Simulation summary

## post-perovskite CaPtO3
DFT-HSE06 results
computed lowest direct bandgap: 3.154 eV

## SrRhZn [Imma, #74]
DFT-r2SCAN results
DOS near E_F (about ±0.2 eV): 0.438 states/eV per atom
orientationally averaged unscreened plasma frequency: 3.354 eV
orientationally averaged ρλ figure of merit: 21.23 10⁻¹⁶ Ω m²

## TaOs2In [Fm-3m, #225]
DFT-PBEsol results
lattice constant a: 6.345 Å
D_calc: 17.58 g/cm3
mean nearest-neighbour distance: 2.748 Å

## ZnGeO3 (zinc metagermanate) [Amm2, #38]
DFT-r2SCAN results
maximum first-shell bond length around zinc: 2.105 Å

## InBiTe2 [R3m]
DFT-r2SCAN results
lowest ω_opt(Γ) (< 0 if imaginary): 47.96 cm⁻¹

## CsNa2Sc3Se6 [Cm]
DFT-r2SCAN results
D_calc: 4.175 g/cm3
mean nearest-neighbour distance: 2.812 Å
lattice constant a: 6.889 Å
b: 11.92 Å
unit cell dimension c: 7.967 Å
cell angle beta (conventional cell): 106.7 deg

## Y2SnC [R-3m, #166]
PET-OMat-S (machine-learned potential) results
atomic volume: 23 Å^3/atom

## CaSnP2O8 [C2/m, #12]
PBEsol+D3(BJ) results
remark: doubtful: it includes the strain energy of another functional's geometry
ΔE_f: -2.4 eV per atom

## Tl3ClBr2 [P-3m1, #164]
HSE06+BSE results
n(589 nm) with excitonic effects: 2.566

## CuAgHgSiSeTe3 [P1], on the lattice of NaAgHgSiSeTe3
HSEsol results
computed lowest direct bandgap: 0.940 eV

## CsNaSe [P-6m2, #187]
DFT (LDA) results
computed lowest direct bandgap: 1.458 eV

## B4N2PAs [P3m1, #156], pressure: 12 GPa
rSCAN results
atomic volume: 9 Å^3/atom

## SrCa2F6 [P-31m]
HISS results
remark: without LO-TO splitting
highest optical phonon frequency at Γ: 392 cm⁻¹

## SrTaPt [P4/nmm, #129]
DFT-r2SCAN results
DOS near E_F (about ±0.2 eV): 0.780 states/eV per atom
orientationally averaged unscreened plasma frequency: 3.254 eV
basal-plane Drude plasma energy ħω_p: 3.844 eV
c-axis Drude plasma frequency: 1.487 eV
orientationally averaged ρλ figure of merit: 16.80 10⁻¹⁶ Ω m²
ρλ figure of merit for basal-plane transport: 12.24 10⁻¹⁶ Ω m²

## wurtzite-stannite Ag2ZnSiS4, (001) in-plane biaxial strain of +2%
DFT-PBEsol results
remark: without LO-TO splitting
highest optical phonon frequency at Γ: 508 cm⁻¹

## Ta3PtN [Pm-3m, #221]
rVV10 results
DOS near E_F (about ±0.2 eV): 0.750 states/eV per atom

## ScSbS2 [P1, #1]
DFT-PBEsol results
harmonic mean of the directional hole effective masses: 0.366 m_0
Hill-averaged shear modulus G_H: 16.19 GPa
Young's modulus (Voigt–Reuss–Hill average): 42.85 GPa
ν_H: 0.323
v_L (polycrystal): 3.943 km s⁻¹

## ScRh2CuB [P4/mmm, #123]
DFT-HSE06 results
DOS near E_F (about ±0.4 eV): 0.223 states/eV per atom
highest phonon frequency at q = 0 for the cell used in the calculation: 705.8 cm⁻¹

## YZrSb [P4/nmm, #129]
DFT-PBEsol results
DOS near E_F (about ±0.2 eV): 0.939 states/eV per atom
Hill-averaged shear modulus G_H: 41.64 GPa
Young's modulus (Voigt–Reuss–Hill average): 108.2 GPa
stiffness matrix element C11: 115.8 GPa
stiffness matrix element C12: 82.92 GPa
stiffness matrix element C13: 61.44 GPa

## Ca4MgSe5 [R-3m, #166]
mBJ results
computed E_g: 2.9 eV

## TaTiCo4Al4 [Cmmm]
DFT-PBEsol results
bulk elastic modulus: 167 GPa

## Sn2Se [P63/mmc]
DFT-HSE06 results
lowest ω_opt(Γ) (< 0 if imaginary): -51.04 cm⁻¹

## InAl4N3As2 [I-4m2, #119]
DFT-r2SCAN results
DOS near E_F (about ±0.2 eV): 0.061 states/eV per atom

## Rb2ZnGeS4 [I-42m], on the lattice of Rb2ZnGeSe4
DFT-r2SCAN results
lowest ω_opt(Γ) (< 0 if imaginary): 24.05 cm⁻¹

## BiSb3S6 [Cm, #8], pressure: 0.5 GPa
HSE06+D3(BJ) results
computed lowest direct bandgap: 1.006 eV

## ordered TiW0.5Mo0.5SSe3 [Pmm2, #25], (010) in-plane biaxial strain of +2%
rVV10 results
lowest ω_opt(Γ) (< 0 if imaginary): 18.80 cm⁻¹

## InBi (indium monobismuthide) [P4/nmm, #129], (001) in-plane biaxial strain of +2.4%
DFT-r2SCAN results
remark: doubtful: it relaxed to a cell whose proportions differ from the given one's by over 8%
DOS near E_F (about ±0.2 eV): 0.294 states/eV per atom
⟨v_F⟩: 6.433 10⁵ m/s
strain-induced change in total energy: 4.115 meV per atom
mean in-plane stress σ_∥ (positive = tensile): 0.928 GPa

## ordered La2GaSi0.5Ge2.5 [C2, #5]
DFT-PBEsol results
remark: doubtful: the cell and its end members may not have kept one structure
enthalpy of mixing ΔH_mix from the Imm2 end members La2GaSi3 and La2GaGe3: 1.003 meV per atom

## AlLaCu [P4/nmm]
optB88-vdW results
atomic volume: 21 Å^3/atom

## K3ScCl6 [R-3, #148], [0001] axis strained by +2.4%, remaining dimensions unchanged
MACE-MPA-0 (machine-learned potential) results
strain-induced change in total energy: 1.195 meV per atom
tension-positive uniaxial stress: 0.496 GPa

## 2H-ScCuO2, [0001]–[11-20] shear strain: +2.25%
PET-OMAD-S (machine-learned potential) results
remark: doubtful: differences from other cells or methods may come from unequal k-meshes, smearings or other settings
Tr(κ_L)/3 at 300 K: 9.014 W/(m·K)
basal-plane (⊥ c) lattice thermal conductivity at T = 300 K: 9.754 W/(m·K)
κ_L along the c axis at 300 K: 7.533 W/(m·K)
direction-averaged lattice contribution to the thermal conductivity at 300 K with every element isotopically pure: 9.073 W/(m·K)

## CoNi2CuAl4 [Pmmm, #47]
SOGGA results
DOS near E_F (about ±0.2 eV): 0.476 states/eV per atom